Calculated properties

Q: What does HSE06-D3(BJ)//r2SCAN+rVV10 give for the reaction N2(g) → N2* (addition to dangling bonds; one N atom bonds to each site) at an atom of a step's edge and the lower terrace's nearest (bare Si and bare C) on 4H-SiC(000-1) with single-bilayer steps and hydrogen passivation everywhere but the reaction site (cell cross-section 2.62 nm² parallel to the surface) (remark: r2SCAN+rVV10 missed its lab check on barriers; a barrierless path may exist)?
A: The surface reaction barrier from the adsorbed reactant, E_act is 0.13 eV, the apparent barrier referenced to separated reactants is -0.16 eV, the Ea,rev is 0.64 eV and the energetic span of the reaction path (largest rise from any state to a later one) is 0.13 eV.

Q: What does rev-vdW-DF2//r2SCAN+rVV10 give for the reaction H2 → H* + H* (on the surface's metal atoms) on (110) face of molybdenum with a half monolayer of atomic oxygen adsorbed in threefold hollow positions (2×1 periodicity) (cell footprint 1.12 nm²) (remark: r2SCAN+rVV10 missed its lab check on barriers)?
A: The ETS − EIS, with the adsorbed state as initial state (IS) is 0.04 eV and the transition-state energy referenced to the reactants at infinite separation is 0.01 eV.

Q: What does RPBE//r2SCAN+rVV10 give for the reaction SiHCl3(g) → SiCl3* + H* (dissociative adsorption) at neighbouring atoms of two dimers in one row (bare Ge and bare Ge) on clean germanium (001) surface with a 2×1 reconstruction (cell cross-section 2.56 nm² parallel to the surface) (remark: r2SCAN+rVV10 missed its lab check on barriers)?
A: The surface reaction barrier from the adsorbed reactant, E_act is 0.48 eV, the apparent barrier referenced to separated reactants is 0.73 eV, the Ea,rev is 1.30 eV and the energetic span of the reaction path (largest rise from any state to a later one) is 0.73 eV.

Q: What does optB88-vdW//r2SCAN+rVV10 give for the reaction O-H* + acetone → O-(acetone·H)* on amorphous SiO2 surface bearing 4.1 OH groups per nm² (cell footprint 1.45 nm²) (remark: r2SCAN+rVV10 missed its lab check on barriers; one patch of a glass that a learned potential made; the slab has a lower form)?
A: The ETS − EIS, with the adsorbed state as initial state (IS) is 1.49 eV and the transition-state energy referenced to the reactants at infinite separation is 0.20 eV.

Task: estimate the HSE06-D3(BJ)//r2SCAN+rVV10 result for the reaction Si3H8(g) + H* → SiH3* + Si2H6(g) (exchange with a surface group; the molecule's Si atom gives one of its own H atoms to the leaving group, and takes the surface's) at a surface Si atom on H-covered Si(001)-2×1, strained by +1.5% in its plane (2.44 nm² cell) (remark: not checked against measurements; the saddle covers only part of the step).
Answer: surface reaction barrier from the adsorbed reactant, E_act 2.00 eV, apparent barrier referenced to separated reactants 1.33 eV, reverse barrier from the adsorbed products 2.02 eV and Ea,overall incl. desorption (largest energy increase from any state to a later one) 2.00 eV

Task: estimate the rev-vdW-DF2//r2SCAN+rVV10 result for the reaction Zr(NMe2)4 → C8H23N4Zr* + H* (by C-H scission; Zr(NMe2)4 = tetrakis(dimethylamido)zirconium) on pristine Ru(0001) (cell footprint 1.01 nm²) (remark: r2SCAN+rVV10 missed its lab check on barriers; crowded by its periodic images).
Answer: ETS − EIS, with the adsorbed state as initial state (IS) 0.39 eV and transition-state energy referenced to the reactants at infinite separation -2.96 eV

Task: estimate the RPBE//r2SCAN+rVV10 result for the etch step *W + *O → WO(g) (the W is an adatom, and takes O from the terrace) on W(110) with 0.9×10¹⁴ O/cm² on its terrace (simulation cell with a 1.13 nm² cross-section parallel to the surface) (remark: not checked against measurements; a higher saddle may lie on the way).
Answer: activation energy 1.33 eV and reverse barrier from the adsorbed products 0.52 eV

Task: estimate the rev-vdW-DF2//r2SCAN+rVV10 result for the reaction OH* + SiMe3(NHSiMe3) → hmds* + H2O (SiMe3(NHSiMe3) = hexamethyldisilazane) on amorphous HfO2 surface bearing 6.7 OH groups per nm² (cell footprint 1.19 nm²) (remark: r2SCAN+rVV10 missed its lab check on barriers; one patch of a glass that a learned potential made).
Answer: ETS − EIS, with the adsorbed state as initial state (IS) 1.10 eV and transition-state energy referenced to the reactants at infinite separation 0.17 eV

Task: estimate the HSE06-D3(BJ)//r2SCAN+rVV10 result for the reaction H* + H* → H2(g) (recombinative desorption) at neighbouring atoms of two dimers in one row (Si-H and Si-H) on fully strained Si0.75Ge0.25(001)-(2×1) on the Si lattice, H-covered, in-plane strain −1.0% (cell cross-section 2.36 nm² parallel to the surface) (remark: r2SCAN+rVV10 missed its lab check on barriers; one random arrangement of the alloy).
Answer: activation energy 2.32 eV, reverse barrier from the adsorbed products 0.03 eV and Ea,overall incl. desorption (largest energy increase from any state to a later one) 2.37 eV

Task: estimate the HSE06-D3(BJ)//r2SCAN+rVV10 result for the reaction N-SiH2(NEt2)* + N → N-SiH(NEt2)* + NH (hydrogen abstraction by a radical; following N-H* + SiH2(NEt2)2 → N-SiH2(NEt2)* + HNEt2; the grafted Si is bonded to one NH of the surface) on β-phase Si3N4(0001) at coverages of 6.0 NH2 nm⁻² and 6.0 NH nm⁻² (calculated in a cell of 1.50 square nanometers) (remark: not checked against measurements).
Answer: E(TS) − E(adsorbed reactants) 0.32 eV, E(TS) − E(separated reactants) 0.25 eV, reverse barrier from the adsorbed products 0.33 eV and overall ΔE‡ including the desorption step (greatest rise from any state to any that follows it) 0.33 eV

Q: What does RPBE//r2SCAN+rVV10 give for the reaction Mo(MeCp)(CO)2(NO) → Mo(MeCp)(CO)2* + NO* (Mo(MeCp)(CO)2(NO) = dicarbonyl(methylcyclopentadienyl)(nitrosyl)molybdenum) on bare Cu(111) (0.88 nm² cell) (remark: r2SCAN+rVV10 missed its lab check on barriers; a structure isn't fully relaxed)?
A: The ETS − EIS, with the adsorbed state as initial state (IS) is 0.88 eV and the transition-state energy referenced to the reactants at infinite separation is 2.07 eV.

Task: estimate the RPBE//r2SCAN+rVV10 result for the reaction H(g) + H* → H2(g) (abstraction by a radical) at a surface N atom on AlN (000-1) face covered with adsorbed hydrogen (H coverage of 3/4 monolayer, surface supercell of 1.00 nm²) (remark: r2SCAN+rVV10 missed its lab check on barriers).
Answer: surface reaction barrier from the adsorbed reactant, E_act 0.24 eV, apparent barrier referenced to separated reactants 0.31 eV, reverse barrier from the adsorbed products 0.33 eV and Ea,overall incl. desorption (largest energy increase from any state to a later one) 0.31 eV

Task: estimate the HSE06-D3(BJ)//r2SCAN+rVV10 result for the reaction N-H* + Si3H8 → N-SiH2(SiH3)* + SiH4 on amorphous Si2N2O (1.7 NH2/nm², 3.4 OH/nm², 3.4 NH/nm²) (cell footprint 1.18 nm²) (remark: r2SCAN+rVV10 missed its lab check on barriers; its edge-sharing tetrahedra may be unusually reactive; one patch of a glass that a learned potential made; the slab has a lower form).
Answer: ETS − EIS, with the adsorbed state as initial state (IS) 1.68 eV and transition-state energy referenced to the reactants at infinite separation 0.95 eV

Q: What does r2SCAN+rVV10 give for the reaction MoO2Cl* + H2 → MoHOCl(OH)* on amorphous WO3 with 4.1 OH per nm² (a model of tungsten's native oxide), carrying the product of O-H* + MoO2Cl2 → O-MoO2Cl* + HCl (cell footprint 1.46 nm²) (remark: not checked against measurements; one patch of a glass that a learned potential made; the precursor's own reaction is doubtful)?
A: The ETS − EIS, with the adsorbed state as initial state (IS) is 1.78 eV, the transition-state energy referenced to the reactants at infinite separation is 1.75 eV and the reaction energy from the separated reactants to the adsorbed products is 0.58 eV.

Task: estimate the RPBE//r2SCAN+rVV10 result for the etch step *TiCl2 + *Cl → TiCl3(g) (the Ti is an adatom, and takes Cl from the terrace) on Ti(0001) with 0.8 Cl per nm² on its terrace (1.19 nm² cell) (remark: not checked against measurements; its electronic state is in doubt; other bonds change too; r2SCAN+rVV10's magnetism here may be an artefact).
Answer: activation energy 0.39 eV and reverse barrier from the adsorbed products 0.23 eV

Task: estimate the r2SCAN+rVV10 result for the reaction H2 → H* + H* (dissociative adsorption) on clean (100) surface of TiN (cell cross-section 1.16 nm² parallel to the surface) (remark: this method missed its lab check on barriers).
Answer: surface reaction barrier from the adsorbed reactant, E_act 0.86 eV, apparent barrier referenced to separated reactants 0.69 eV, Ea,rev 0.09 eV and energetic span of the reaction path (largest rise from any state to a later one) 0.86 eV

Task: estimate the PBE0-D3(BJ) on r2SCAN+rVV10 geometries result for the reaction Si-O + H2O → Si-OH + H-O of one molecule with one Si-O bond in amorphous Na2Si2O5 (at one 1.58 Å bond picked as typical, with the attacked Si bonded to 4 O, and the leaving O to 1 Si and 3 Na at angles of 92°, 108° and 132° to the bond) (remark: barely checked against measurements; a learned potential made the glass; other bonds change too; probably about 0.2 eV too low, to judge by coupled cluster on molecules; the search is unsure in glasses with a metal; includes the molecule's move from another atom, where it may react more easily; the attacked bond doesn't fully break).
Answer: activation energy relative to the molecule's lowest-energy state next to the bond 0.84 eV

Q: What does r2SCAN+rVV10 give for the reaction NH3(g) + CH3* → NH2* + CH4(g) (exchange with a surface group; the molecule's H atom bonds to the surface group's C atom, and the rest of the molecule stays on the surface) at a surface Ga atom on otherwise hydrogen-covered GaN (0001) face with a single Si atom incorporated at the closest equivalent outermost-layer site not directly bonded to the reaction center (0.75 ML H coverage, H on an adjacent Ga, 1.05 nm² surface cell) (remark: not checked against measurements)?
A: The surface reaction barrier from the adsorbed reactant, E_act is 1.46 eV, the apparent barrier referenced to separated reactants is -0.49 eV and the reverse barrier from the adsorbed products is 0.20 eV.

Task: estimate the r2SCAN+rVV10 result for the reaction Ge (second layer) + Si (top layer) → Ge (top layer) + Si (second layer) (direct exchange between the top two layers; the two bonded atoms swap places directly, with no adatom or vacancy to help) on bare Si(001)-(2×1) surface, biaxial strain +1.5% (cell cross-section 2.44 nm² parallel to the surface) (remark: not checked against measurements; a bare dimer is flat rather than buckled in some state; a higher saddle may lie on the way; on this stretched face a flat dimer may be lower).
Answer: activation energy 1.80 eV and Ea,rev 2.11 eV

Q: What does r2SCAN+rVV10 give for the reaction P=O + NH3 → P(NH2)-OH of one molecule with one P=O bond in BPSG with an atomic ratio B:P:Si = 3:2:14 (modeled as Si28B6P4O75) (representative site with d(P=O) = 1.45 Å, nearest-neighbour O at 1.45, 1.57, 1.57 and 1.60 Å from the attacked P, =O atom bound to 1 P) (remark: barely checked against measurements; the glass is a bond-switching model; other bonds change too; probably about 0.2 eV too low, to judge by coupled cluster on molecules; includes the molecule's move from another atom, where it may react more easily)?
A: The activation energy relative to the molecule's lowest-energy state next to the bond is 1.18 eV.

Task: estimate the optB88-vdW//r2SCAN+rVV10 result for the reaction C4H10O3P* + H2 → BuPO3H2 + H* at a full inhibitor layer of butylphosphonic acid (bound by BuPO3H2 + OH* → PC4H10O3* + H2O; 5.4 per nm²) on amorphous Al2O3 surface bearing 7.2 OH groups per nm² (cell footprint 1.11 nm²) (remark: r2SCAN+rVV10 missed its lab check on layers' densities and losses; a higher saddle may lie on the way; one patch of a glass that a learned potential made; the reference surface relaxed to a lower form; the slab has a lower form).
Answer: ETS − EIS, with the adsorbed state as initial state (IS) 1.92 eV and transition-state energy referenced to the reactants at infinite separation 1.81 eV

Q: What does r2SCAN+rVV10 give for the ligand transfer F* + BCl3 → Cl* + BFCl2, which hands Cl to a top Zr atom (originally bonded to 5 F and 3 O; already with 2 Cl in place of as many F) on fluorinated m-ZrO2(-111) with 18.0 F/nm² (simulation cell with a 1.33 nm² cross-section parallel to the surface) (remark: this method missed its lab check on barriers; a surface atom is also pulled from its site; the starting surface has a lower form; the surface is metastable, as it has a lower form)?
A: The forward activation barrier starting from the adsorbed reactant is 0.90 eV, the energy of the TS referenced to the separated reactants is 0.40 eV, the reverse barrier from the adsorbed products is 0.69 eV and the Ea,overall (largest rise from any state to a later one, incl. desorption) is 0.90 eV.

Q: What does r2SCAN+rVV10 give for the reaction O-H* + InMe3 → O-InMe2* + CH4 (first ligand exchange) on hexagonal wurtzite ZnO(0001) surface hydroxylated with 5.6 bridge-bonded OH per nm² (cell cross-section 1.08 nm² parallel to the surface) (remark: this method missed its lab check on barriers; the polar slab has an unscreened field)?
A: The surface reaction barrier from the adsorbed reactant, E_act is 0.79 eV, the apparent barrier referenced to separated reactants is -0.58 eV and the reverse barrier from the adsorbed products is 1.67 eV.

Q: What does HSE06-D3(BJ)//r2SCAN+rVV10 give for the etch step CH3F(g) → CH3 (on 1 O) + F (on 1 Ti) (CH3F breaking its C-F bond) on tetragonal SrTiO3(001) exposing a bare TiO2 surface plane (simulation cell with a 1.21 nm² cross-section parallel to the surface) (remark: not checked against measurements)?
A: The forward activation barrier starting from the adsorbed reactant is 1.94 eV, the energy of the TS referenced to the separated reactants is 1.31 eV and the reverse reaction barrier is 3.12 eV.

Q: What does RPBE//r2SCAN+rVV10 give for the reaction H2O(g) → OH* + H* (dissociative adsorption; OH goes to the In atom and H to the P atom) at the two atoms of one dimer (bare In and bare P) on bare InP(001)(2×4) mixed-dimer surface (cell cross-section 2.77 nm² parallel to the surface) (remark: r2SCAN+rVV10 missed its lab check on barriers)?
A: The surface reaction barrier from the adsorbed reactant, E_act is 0.87 eV, the apparent barrier referenced to separated reactants is 0.66 eV and the Ea,rev is 0.80 eV.